First-principles data

LDA run on orthorhombic Ni₄PtMnFe₂ (space group #25) finished: theoretical bandgap energy = 0.00 eV
GGA-PBE run on rhombohedral NiCoSi₄ (space group #166) finished: N(E) within ~0.2 eV of EF = 0.177 states/eV per atom